Computed values

Compound & Case & Method & Interatomic distance d_Be–N from the defect Be, averaged over 2 adjacent N atoms [Å] \\
\hline
alpha-GaN & iron atom occupying a gallium lattice site paired with beryllium at an interstitial site (Fe_Ga–Be_i), charge state 0, Cs symmetry & RPBE at r2SCAN's lattice & 1.623 \\